Na2NiH5 in P4/mmm / r2SCAN meta-GGA / avg. Bader vol. (Na): 9.6 Å^3 / avg. Bader vol. (Ni): 11.8 Å^3 / avg. Bader vol. (H): 10.1 Å^3